| crystal | symmetry | case | theory | remark | average interlayer spacing [Å] |
|---|---|---|---|---|---|
| hafnium zirconium selenide (HfZrSe₄) | C2/m, #12 | - | PBE+D3(BJ) | - | 6.052 |
| W₃S₄Se₂ | Cm, #8 | - | r2SCAN+D3(BJ) | - | 6.315 |
| HfTiS₂Se₂ | Pm, #6 | - | PBE+D3(BJ) | - | 5.844 |
| Hf₂SSeTe₂ | Pm, #6 | - | PBE+D3(BJ) | - | 6.324 |
| gallium monoselenide | C2/m, #12 | - | r2SCAN+D3(BJ) | - | 5.274 |
| zirconium tin sulfide (ZrSn₃S₈) | P2/m, #10 | - | PBE+D3(BJ) | - | 5.778 |
| Pb3SnI8 | P2/m | - | PBE+D3(BJ) | - | 7.053 |
| niobium tungsten sulfide (NbWS₄) | Cm, #8 | - | PBE+D3(BJ) | - | 5.877 |
| BiTaS₂Se₂ | Cm, #8 | - | PBE+D3(BJ) | - | 6.028 |
| hafnium vanadium sulfide (HfVS₄) | P2/m, #10 | - | PBE+D3(BJ) | - | 5.581 |
| MnP₂SnS₆ | C2, #5 | - | rev-vdW-DF2 | - | 6.472 |
| VSnSe4 | P2/m | - | r2SCAN+D3(BJ) | - | 5.886 |
| PtSiSe₂TeS | Cm, #8 | - | PBE+D3(BJ) | - | 5.549 |
| BiSbS₃ | Cm, #8 | - | PBE+D3(BJ) | - | 9.088 |
| TiMo3S6Se2 | Cm | - | PBE+D3(BJ) | - | 5.870 |
| Bi₄Sb₂Se₃Te₆ | Cm, #8 | - | PBE+D3(BJ) | - | 9.870 |
| ZrPtSb₂Br₂ | Pm, #6 | - | rVV10 | - | 7.191 |
| W4S5Se3 | Cm | - | PBE+D3(BJ) | - | 6.161 |
| niobium tungsten oxide (NbWO₄) | Cm, #8 | - | PBE+D3(BJ) | - | 4.912 |
| zirconium tin sulfide (ZrSnS₄) | P2/m, #10 | - | PBE+D3(BJ) | - | 5.711 |
| In₆Se₅S | Cm, #8 | - | r2SCAN+D3(BJ) | - | 8.398 |
| In₃GaSe₃S | Cm, #8 | - | PBE+D3(BJ) | - | 8.148 |
| TiPtSe₃Te | Pm, #6 | - | r2SCAN+D3(BJ) | - | 6.031 |
| GeSb₂Se₄ | R3m, #160 | isolated sheet, thickness of 2 layers | rev-vdW-DF2 | doubtful | 13.19 |